compound	symmetry	system	theory	remark	result	lab value
Li3CeSb2	P-3m1	-	GGA-PBEsol	-	V/N 21.5 Å3/atom	-
AuCN	P6mm	-	PBEsol+D3(BJ)	doubtful: it relaxed to a cell whose proportions differ from the given one's by over 8%	theoretical direct gap Eg,dir 0.635 eV	-
ScBiO4	Cmmm	+1% isotropic strain within the (010) plane	vdW-DF3-opt1	-	V/N 13.2 Å3/atom	-
NaCrSe2	R-3m	-	GGA-PBEsol	-	maximum spin magnetic moment on a single atom 2.967 μB; MAE per atom (> 0 for easy axis) 0.007 meV/atom; magnetocrystalline anisotropy energy per unit volume (positive values favor an easy axis) 0.057 MJ/m³; orbital part of the moment on the most strongly magnetic element 0.005 μB	ordered moment = 2.36 μB (for Cr, powder neutron diffraction)
Co2PdMn4	I4mm	-	GGA-PBEsol	not the ground state; doubtful	magnetic moment 0.24 Bohr magnetons per atom	-
CaAg2	P6/mmm	-	PBEsol+D3(BJ)	doubtful: it relaxed to a cell whose proportions differ from the given one's by over 8%	bulk modulus B0 62 GPa	-
TaNb2VO10	Cm	pressure: 2 GPa	r²SCAN	-	a 7.576 angstrom; length of lattice vector b 7.470 angstrom; c 6.870 angstrom; ρ_calc 5.282 g cm⁻³; mean nearest-neighbor separation 1.850 angstrom; shortest Nb–neighbor distance in the first coordination shell 1.865 angstrom	-
Cs3TaSe4	I-42m	pressure: 1.5 GPa	PET-OMat-S (machine-learned potential)	-	V/N 47.2 Å3/atom	-
AgBC4N4	P-43m	uniaxial [001] strain of +1.6%	HSE	-	V/N 19.4 Å3/atom	-
CaCuOS	P63mc	-	MACE-MPA-0 (machine-learned potential)	without LO-TO splitting	highest optical phonon frequency at Γ 422 cm⁻¹	-
stannite Cu2CdSnTe4	-	uniaxial [100] strain of -1.5%	HSE	-	theoretical energy gap 0.63 eV	-
Co3NiCu2	P4mm	-	r²SCAN	-	V/N 11.0 Å3/atom	-